First-principles data

Task: estimate the HSE06 on r²SCAN geometries result for a Ga atom (bonded to 5 O; 3.87 Å from the defect) at an O vacancy (charge 0; the missing O was bonded to 1 In, 1 Ga and 1 Zn; nearest metals In at 1.6 Å, Ga at 1.7 Å, Zn at 2.2 Å, Zn at 3.0 Å and Ga at 3.6 Å) in amorphous InGaZnO4 (remark: such values missed their lab check; a learned potential made the glass).
Answer: ⁷¹Ga C_Q -16.2 MHz